* TiTa3Nb2N6 in R32: r2SCAN meta-GGA density of states within about 0.4 eV of the Fermi level 0.274 states/eV per atom
* Ti4SnGeAs2Te4 in I-42m, pressure: 3 GPa: HSE06+D3(BJ) density of states within about 0.4 eV of the Fermi level 0.297 states/eV per atom
* V2B in I4/mcm: optB88-vdW density of states within about 0.4 eV of the Fermi level 0.623 states/eV per atom
* Co5NiAl2 in I4/mmm: GGA-PBEsol density of states within about 0.4 eV of the Fermi level 1.336 states/eV per atom, spin polarisation near the Fermi level -63.23 %, shear modulus (Hill average) 60.96 GPa, Young's modulus (Hill average) 166.4 GPa, highest zone-centre vibration of the computed cell 376.4 cm⁻¹, largest spin moment on one atom 1.327 μB
* Ni3PdCd8 in Pm-3m, keeping the Ni3PdIn8 lattice: MS-PBEl (remark: doubtful) density of states within about 0.4 eV of the Fermi level 0.460 states/eV per atom
* CoNi3Si8 in Pm-3m, -0.75% uniaxial strain along [110]: BEEF-vdW density of states within about 0.4 eV of the Fermi level 0.192 states/eV per atom, energy relative to the unstrained cell 0.510 meV/atom, uniaxial stress, positive in tension -1.512 GPa
* Sr2Au4ZnAgAl4 in C2/m: HSE06 hybrid DFT density of states within about 0.4 eV of the Fermi level 0.273 states/eV per atom
* Ti6AlGaC2 in Fm-3m: r2SCAN+rVV10 density of states within about 0.4 eV of the Fermi level 0.639 states/eV per atom
* MnNiO2 in Cmmm, keeping the MgNiO2 lattice: optB88-vdW density of states within about 0.4 eV of the Fermi level 0.623 states/eV per atom, spin polarisation near the Fermi level 13.47 %, largest spin moment on one atom 3.899 μB
* Ta4NiIr7 in C2/m, under biaxial strain of +1% in the (001) plane: GGA-PBEsol density of states within about 0.4 eV of the Fermi level 0.592 states/eV per atom, energy relative to the unstrained cell 4.536 meV/atom, mean in-plane stress, positive in tension 4.915 GPa
* ZrSc7Sb4 in I-42m: GGA-PBEsol density of states within about 0.4 eV of the Fermi level 0.849 states/eV per atom, shear modulus (Hill average) 43.40 GPa, Young's modulus (Hill average) 110.8 GPa, highest zone-centre vibration of the computed cell 280.4 cm⁻¹, energy of mixing from Sc2Sb and Zr2Sb in the P4/nmm structure -3.904 meV/atom, Poisson's ratio (Hill average) 0.277
* Sc4Ti2MgZnN2 in I4/mmm: GGA-PBEsol density of states within about 0.4 eV of the Fermi level 0.700 states/eV per atom, shear modulus (Hill average) 88.83 GPa, Young's modulus (Hill average) 213.9 GPa, highest zone-centre vibration of the computed cell 546.0 cm⁻¹, Poisson's ratio (Hill average) 0.204, longitudinal speed of sound in a polycrystal 7.641 km/s
* In4Cu4BiSb3 in P-43m: revTPSS (remark: doubtful) density of states within about 0.4 eV of the Fermi level 0.485 states/eV per atom
* MgHfAsP in P2/m: GGA-PBEsol density of states within about 0.4 eV of the Fermi level 0.194 states/eV per atom, shear modulus (Hill average) 49.07 GPa, Young's modulus (Hill average) 124.5 GPa, highest zone-centre vibration of the computed cell 299.9 cm⁻¹, energy of mixing from MgHfAs2 and MgHfP2 in the R-3m structure 10.32 meV/atom, Poisson's ratio (Hill average) 0.269
* Ca3YLu2Rh6 in Cmmm: r2SCAN meta-GGA density of states within about 0.4 eV of the Fermi level 0.362 states/eV per atom, highest zone-centre vibration of the computed cell 241.1 cm⁻¹, energy of mixing from CaYRh2 and CaLuRh2 in the P4/mmm structure 1.654 meV/atom
* Y2ScPt6Pd3 in C2/m, under biaxial strain of +0.75% in the (010) plane: GGA-PBEsol density of states within about 0.4 eV of the Fermi level 0.686 states/eV per atom, energy relative to the unstrained cell 1.893 meV/atom, mean in-plane stress, positive in tension 2.446 GPa
* Fe3Zn in Cmmm: rev-vdW-DF2 (remark: doubtful) density of states within about 0.4 eV of the Fermi level 1.062 states/eV per atom, spin polarisation near the Fermi level -3.64 %, largest spin moment on one atom 1.734 μB
* Zr2TiNbGe2 in P-4m2: HSE06 hybrid DFT density of states within about 0.4 eV of the Fermi level 0.431 states/eV per atom, highest zone-centre vibration of the computed cell 335.8 cm⁻¹, energy of mixing from ZrTiGe and ZrNbGe in the P4/nmm structure -17.64 meV/atom
* BaCoIrAs2 in F222: WC density of states within about 0.4 eV of the Fermi level 0.674 states/eV per atom
* CdBiAs in P3m1: rev-vdW-DF2 density of states within about 0.4 eV of the Fermi level 0.410 states/eV per atom
* Zr3TiSe2Te6 in P2/m, under biaxial strain of -1% in the (001) plane: optB88-vdW density of states within about 0.4 eV of the Fermi level 0.355 states/eV per atom
* NbW2MoSi8 in Cmmm: MS0 density of states within about 0.4 eV of the Fermi level 0.207 states/eV per atom
* Sc4HfTiIr6 in C2/m, (100)-plane biaxial strain: +1%, cell clamped out of plane: HSEsol density of states within about 0.4 eV of the Fermi level 0.257 states/eV per atom, energy relative to the unstrained cell 5.074 meV/atom, mean in-plane stress, positive in tension 4.880 GPa
* Ba2Ga3Si in P6/mmm, -3% biaxial strain in the (11-20) plane, other dimensions held: optB86b-vdW density of states within about 0.4 eV of the Fermi level 0.510 states/eV per atom
* V3Si5Ge in C2: r2SCAN+rVV10 density of states within about 0.4 eV of the Fermi level 0.445 states/eV per atom
* MgLaY in I4mm: r2SCAN meta-GGA density of states within about 0.4 eV of the Fermi level 1.151 states/eV per atom
* PtMn in P4/mmm, +2.25% biaxial strain in the (110) plane: optB88-vdW density of states within about 0.4 eV of the Fermi level 0.586 states/eV per atom, largest spin moment on one atom 3.581 μB, energy relative to the unstrained cell 11.27 meV/atom, mean in-plane stress, positive in tension 5.293 GPa; vs experimental value: unstrained PtMn (P4/mmm): ordered moment = 4.3 μB (for Mn, atomically ordered)
* ScFe in Pm-3m: MS0 density of states within about 0.4 eV of the Fermi level 1.504 states/eV per atom, largest spin moment on one atom 0.000 μB
* CoPt5Cu6 in P-62m: r2SCAN meta-GGA density of states within about 0.4 eV of the Fermi level 0.517 states/eV per atom, spin polarisation near the Fermi level -24.05 %, largest spin moment on one atom 2.168 μB
* WMo3 in Immm: r2SCAN-L density of states within about 0.4 eV of the Fermi level 0.597 states/eV per atom
* LiNi2AsP in Cmcm: SOGGA11 density of states within about 0.4 eV of the Fermi level 0.596 states/eV per atom, energy of mixing from LiNi2P2 and LiNi2As2 in the I4/mmm structure 7.310 meV/atom
* CuFeS2 in C2: DFT-LDA density of states within about 0.4 eV of the Fermi level 0.909 states/eV per atom